Simulation summary

* F_O in amorphous Ga-Zn oxide (Ga:Zn = 1:1), site-averaged value: HISS + transition-state theory with r²SCAN prefactors (remark: a learned potential made the glass; not checked against measurements; a lower hop is often missed; one hop doesn't show how mobile it is) log10 of the lowest-barrier hop rate per second, charge +1, F moving to another site, at 100 °C -9.7, log10 of the lowest-barrier hop rate per second, charge +1, F moving to another site, at 250 °C -3.2, log10 of the lowest-barrier hop rate per second, charge +1, F moving to another site, at 400 °C 0.5
* the aqueous cleavage of the Ti-O bond of Ti(OH)2F-OTi(OH)3 (a cluster model of TiO2) by HF, 3 further explicit waters, etchant at 1 mol/L, an alternative to the lowest path found, a path on which the metal first binds the new group: ωB97M-V/C-PCM//B3LYP-D4 (remark: this method missed its lab check; the metal has fewer neighbors than in many solids, so may react far more easily than its film; the metal may hold too few waters; ωB97M-V's barriers on metals are below measured ones; forms with a further bridge, which can be much lower, were left out) ΔG‡ at 25 °C (maximum rise in G from the reactants or any prior minimum) 65.6 kJ mol⁻¹
* isolated slab with 6 metal-atom layers built from bulk P21/c HfO$_2$ in the (001) orientation, 2×1, bare, 1 Ce for Hf per cell (53 Å²), dopants in the cation layer just beneath the outermost one: one-shot HSE06 on r²SCAN+rVV10 orbitals and geometries (remark: the same calculation in r2SCAN+rVV10 missed its lab check) Ce dopant segregation energy referenced to the mid-film position, negative for favorable segregation -0.113 eV per Ce
* breaking of the Si-O bond by H2O attack on Si(CH$_3$)(OH)$_2$-OSiH$_3$ (a molecular model of low-k organosilicate) in aqueous media, pure water, 4 explicit water molecules added, via the associative pathway: PBE0-D3(BJ)/SMD//B3LYP-D4 (remark: this method missed its lab check) ΔG‡ at 25 °C (maximum rise in G from the reactants or any prior minimum) 99.0 kJ mol⁻¹, log10 of the per-bond transition state theory rate in s⁻¹ at 25 °C in pure H2O -4.5
* a-InGaZnO (In:Ga:Zn = 2:3:1), O atom (neighbours Ga at 1.84 Å (which has 4 O), Ga at 1.87 Å (4 O), In at 2.17 Å (5 O); 2.86 Å from the defect) at an O vacancy (charge +2; the missing O was bonded to 2 Ga and 1 Zn; nearest metals Zn at 2.2 Å, In at 2.5 Å, Ga at 2.7 Å, Ga at 3.0 Å and Zn at 3.2 Å): r²SCAN with a full core hole (remark: such values missed their lab check; a learned potential made the glass) O K-edge onset energy relative to that of the same atom in the defect-free cell 0.15 eV, shift in the center of gravity of the O K-edge absorption relative to the same atom without the defect -0.09 eV
* wurtzite AlN, B–O complex ($\mathrm{B_{Al}}$–$\mathrm{O_{N}}$), Cs geometry, charge q = 0: HSE06 at r²SCAN's lattice mean B–N distance (defect B to 3 N neighbours) 1.595 Å, mean O–Al distance (defect O to 3 Al neighbours) 1.825 Å
* β-phase Si$_3$N$_4$ (0001) surface functionalized with NH$_2$ at 6.0 groups/nm² and NH at 6.0 groups/nm², etch step (*N)2(*NH)HfF + HCl(g) → (*N)2HfClF···*NH2 (HCl adding across the Hf-N back bond (to *NH); Hf in place of the reacting Si atom; the site also has a dative bond to *NH), in-plane cell area of 1.50 nm²: HSE06-D3(BJ)//r²SCAN+rVV10 computed band gap of the thin slab before the reaction step, including surface states 4.34 eV, highest occupied level of the slab relative to the vacuum level before reaction -5.14 eV, slab LUMO energy vs. vacuum before the reaction step -0.80 eV, computed HOMO–LUMO gap of the thin slab after the step (including surface states, any gaseous product removed) 4.66 eV, E$_{HOMO}$ of the reacted slab (E$_{vac}$ = 0, any gas product removed) -5.62 eV, bottom of the slab's unoccupied states relative to vacuum at the end of the step, with any evolved gas removed -0.96 eV
* bixbyite In2O3 in Ia-3, Ga on In's site next to Mo on In's site, charge +1, spin 1, on the In site with 6 O at a mean 2.18 Å and the In site with 6 O at a mean 2.19 Å, about C1 symmetry, nucleus: In with 6 O at 2.13 to 2.27 Å, 3.33 Å from the atom with the most spin: r²SCAN on HSE06 geometries NQCC of ¹¹⁵In -114 MHz, spin density integrated over the atom's Voronoi cell 0.008 electrons
* second transition state in the aqueous oxidation of the Si-Ge bond of SiF$_3$-Ge(GeH$_3$)$_3$ (a cluster model of SiGe) by HO$_2$⁻, 3 further explicit waters, etchant at 1 mol/L, multistep oxidation; at this point: Ge-O forms, Si-Ge breaks, O-O breaks and H transfer: ωB97M-V/SMD//B3LYP-D4 Si-Ge Wiberg bond order (bond to the leaving group) 0.56, intrinsic atomic orbital partial charge on the central silicon atom 1.84 e, IAO-derived partial atomic charge on the Ge being displaced -0.18 e
* rock salt MgO, Re atom occupying a Mg lattice site ($\mathrm{Re_{Mg}}$), N↑ − N↓ equivalent to 1 μB at q = +4 and 2 μB at q = +3: DD-r²SCAN (remark: an unsure charge correction; such values missed their lab check) vertical transition energy for radiative electron capture, initial charge state +4 6.36 eV, vertical optical ionization energy, hole to the valence band, initial charge state +4 2.26 eV
* boron arsenide in F-43m, Zn substituting for B at the (111) coherent twin boundary, ortho-twin, in the -1 charge state: PBEsol on rescaled r²SCAN geometries (VASP) (remark: not checked against measurements; uncertain by about 0.005 eV from the potential step across the fault) dopant segregation energy at the site closest to the fault plane, taken from the side of the polar fault with the lower dopant energy, negative values meaning segregation is favored -0.087 eV
* surface reaction MoO$_2$I$_2$_ads → MoOI$_2$_ads + O_ads on Mo(110) with 10.7 × 10¹⁴ cm⁻² of preadsorbed H, A = 1.12 nm²: harmonic transition-state theory on r²SCAN+rVV10//rev-vdW-DF2 (remark: the same calculation in rev-vdW-DF2 missed its lab check on clean surfaces' barriers; it may split as it lands; may be too fast, as any rise to the separated fragments isn't counted) lg(k$_{fwd}$/s⁻¹) at 200 °C 10.6, lg(k$_{fwd}$/s⁻¹) at 300 °C 11.0, lg(k$_{fwd}$/s⁻¹) at 400 °C 11.3
* normal Si-Si bond with an extra N atom near the interface of SiO$_2$ on the (001) face of Si$_{0.75}$Ge$_{0.25}$ strained to Si, 1.6 angstroms inside the Si$_{0.75}$Ge$_{0.25}$ from interface 1: TASK (remark: one site in one model; a metastable level in HSE06; the defect moves or rebonds away from this site; its rebonding leaves an atom further out short of a bond; the same calculation in HSE06 missed its lab check) Fermi level position above the Si$_{0.75}$Ge$_{0.25}$ VBM where the stable charge state changes between +1 and 0 0.57 eV
* bare W(110), reaction CCTBA → CO* + C11H10Co2O5* (dissociative adsorption), 1.13 nm² cell: RPBE//r²SCAN+rVV10 (remark: not checked against measurements; a bond of the adsorbed molecule has already changed) adsorption energy prior to reaction, negative for binding -3.88 eV
* bare Si(100) in the p(2×2) buckled-dimer reconstruction, Cl atom (in Cl3Mo; bonded to Mo, and to Si of the surface; one of 2 alike) of reacted MoCl5 (split into Cl3Mo (on Si) and 2 × Cl (on Si)), 0.85 nm⁻² coverage: PBEsol ΔSCF on r²SCAN+rVV10 geometries (remark: its lab check passed, but had no case like this; other products may be lower) Cl 2p3/2 core-level binding energy (CLBE, from the surface's pre-adsorption vacuum level, aligned to one measured peak) 203.96 eV
* GaMe3 adsorbed on InP(100)-(2×2), ending in P dimers with one H each, molecularly adsorbed at 0.72 per nm²: RPBE-D3//r²SCAN+rVV10 (remark: not checked against measurements; at best metastable, as a reacted form is lower in r2SCAN+rVV10) adsorption energy (negative if bound) -0.83 eV
* amorphous In-Zn-O with In:Zn = 1:3, Zn atom (bonded to 4 O at 1.95 to 2.09 Å), pristine, quenched model 6: r²SCAN (remark: such values missed their lab check; a learned potential made the glass) ⁶⁷Zn quadrupolar coupling constant C_Q 48.3 MHz, electric-field-gradient (EFG) asymmetry η 0.24
* a-InGaZnO (In:Ga:Zn = 4:1:1), In atom (bonded to 6 O at 2.14 to 2.26 Å), pristine, quenched model 5: HSE06 on r²SCAN geometries (remark: such values missed their lab check, which had only other elements; a learned potential made the glass; the sign means little, as η is near 1) ¹¹⁵In NQCC (C_Q) 134 MHz
* BAs (space group F-43m) doped with 5.7×10²⁰ cm⁻³ Te occupying 1.56% of the As sublattice, neutral dopants arranged periodically, fixed undoped r2SCAN cell, without spin-orbit interaction: HSE06 on r²SCAN geometries (remark: this method missed its lab check) computed change in E$_g$ on adding as many electrons to the undoped host in jellium -0.019 eV, m*$_{opt}$ (undoped host + jellium, same electron concentration) 0.323 m₀, unscreened plasma frequency of the undoped host with the same number of electrons in a jellium background 1.56 eV
* aqueous cleavage of the Si-O bond of Si(OH)2-O in the ring Si(OH)2O(SiH2O) (a cluster model of strained SiO2) by OH⁻ with N(CH3)4⁺, extra explicit H2O: 3, etchant: 1 mol/L, preassociated, mechanism: associative: B3LYP-D4/C-PCM (remark: this method missed its lab check) ΔG at 25 °C from the lower to the upper of the two points defining the ωB97M-V barrier 46.6 kJ mol⁻¹
* ordered In$_{0.75}$Al$_{0.25}$As in P-43m, K atom occupying an In lattice site ($\mathrm{K_{In}}$), alloy with an ordered atomic arrangement: HSE06 (remark: spin-orbit coupling matters here, and is left out; a charge may not be stable) (0/-) charge transition level above the VBM 0.57 eV, (0/-) charge transition level below the CBM 0.47 eV, (-/2-) charge transition level above the VBM 0.75 eV, (-/2-) charge transition level below the CBM 0.29 eV
* gaseous Cu(MeCp)2, name: bis(methylcyclopentadienyl)copper: binary-encounter-Bethe (BEB) theory on Hartree-Fock orbitals with an ωB97M-V threshold (remark: not checked against measurements; its ionization threshold is unsure) total electron ionization cross section at 8 eV 0.154 Å², total electron ionization cross section at 10 eV 1.37 Å², total electron ionization cross section at 12 eV 2.86 Å², total electron ionization cross section at 15 eV 5.27 Å², total electron ionization cross section at 20 eV 11.0 Å², total electron ionization cross section at 30 eV 19.5 Å²
* a-InGaZnO (In:Ga:Zn = 2:1:3), O atom (bonded to 4 In; 3.07 Å from the defect) at interstitial H (charge -1; as a hydroxyl; nearest metals Zn at 2.5 Å, Zn at 2.6 Å, Zn at 2.6 Å, Ga at 2.7 Å and In at 2.7 Å): HSE06 on r²SCAN geometries (remark: such values missed their lab check; a learned potential made the glass; it may ionize in a larger cell; metals trap two of the electrons, and in HSE06 such forms are almost never as stable as charge +1) ¹⁷O quadrupole coupling C_Q (eQV_zz/h) 2.75 MHz
* monoclinic HfO2 in P21/c, Sc on Hf's site next to interstitial H, in its lowest form at each charge: DD-r²SCAN (remark: the pair may not be bound; not checked against measurements) lowest diagonal component of the elastic dipole tensor in its principal axes, for charge state -2 and a Fermi level at the valence band edge (positive if it swells the crystal) -1.4 eV, middle of the three eigenvalues of the elastic dipole P, charge state q = -2, Fermi level pinned at the VBM, P > 0 for expansion 4.2 eV, largest principal value of the elastic dipole tensor in charge state -2 with the Fermi level at the VBM (positive for lattice expansion) 14.9 eV
* gas-phase dissociative ionization e⁻ + PdCpH → PdCp + H⁺ + 2 e⁻: ωB97M-V//ωB97X-D3(BJ) (remark: not checked against measurements; unsure, as CCSD(T) disagrees; a structure keeps a stray imaginary mode) thermochemical reaction threshold ΔE(0 K) 15.78 eV
* hexagonal 2H-WS$_2$ (P63/mmc) with W sites 4.17% occupied by Tc (7.7×10²⁰ dopants/cm³), bulk layered material, dopants in the neutral charge state, periodically repeated, pristine-host r2SCAN+rVV10 cell, C2v (mm2) point symmetry at the dopant site, without SOC: LAK on r²SCAN+rVV10 geometries (remark: not checked against measurements; another form is close in energy, and other methods may prefer it) average position of the lowest minority-spin Tc d state in the conduction band above E$_{VBM}$ 1.45 eV, lower edge of the lowest minority-spin Tc d band in the conduction band relative to the VBM 1.26 eV, top of the lowest technetium d level, minority spin, in the conduction band, above the valence band edge 1.63 eV, fractional occupation of the lowest minority-spin Tc d level in the CB 0.0 %, Tc weight of the lowest minority-spin Tc d level in the conduction band 32 %
* clean (110) surface of InAs, Cl atom (in ClMoO2; bonded to Mo) of the adsorbed product of the step MoO2Cl2 → MoO2Cl* + Cl*, 0.64 nm⁻² coverage: r²SCAN on r²SCAN+rVV10 geometries (remark: the product may have lower forms; less sure, as electrons probably drifted into a level that the hole pulls down) Bader atomic charge q(Cl) in the core-hole final state, hole charge counted 0.11 e, adsorbate Bader electron gain in the core-hole state (overstates charge transfer) 0.55
* F-decorated O vacancy near the interface of SiO$_2$ with 4H-SiC(11-20), 0.6 Å into the a-SiO$_2$ from interface 1: TASK (remark: one site in one model; the same calculation in HSE06 missed its lab check) position of the +1/-1 charge transition level relative to the valence-band maximum of 4H-SiC 2.10 eV
* the reactant complex of the gas-phase protolysis MoOF4 + (CH3)2NNH2 → MoO(CH3N(CH3)NH)F3 + HF, singlet: ωB97X-D3(BJ) entropy change from the isolated reactants at 298 K and 1 bar -174.6 J/(mol K), sum of Hirshfeld charges on the atoms of the first reactant -0.14 e
* h-BN in P63/mmc, interstitial Cu, with the pure elements as reservoirs: r²SCAN+rVV10 with HSE06 band edges (remark: a lower state may be missing; not checked against measurements) energy of defect formation with the Fermi level at the gap centre 3.23 eV, favored charge state for the Fermi level at the gap center 1 e
* TaH$_2$(CH$_3$)Cl$_2$ + H$_2$ → TaH$_3$Cl$_2$ + CH$_4$ (gas-phase protonolysis): PW6B95-D3(BJ)//ωB97X-D3(BJ) (remark: the same calculation in ωB97M-V missed its lab check on transition metals' reaction enthalpies) enthalpy of reaction at 298 K -16.1 kJ mol⁻¹
* bare NiSi (010) substrate (Pnma axes, b < a, c), C atom (in C6H18N3Sn; bonded to 3 H and N; one of 6 alike) of reacted Sn(NMe2)4 (split into C6H18N3Sn (on Ni and Si) and C2H6N (on Si)), 0.44 nm⁻² coverage: r²SCAN+rVV10 (remark: the thin slab distorts; the surface is metastable, as it has a lower form; other products may be lower) minimum C–H bond length 1.09 Å, d$_{max}$(C–H) 1.10 Å, d_C-N 1.49 Å, vertical distance above the highest heavy atom of the adsorbate-free surface 2.7 Å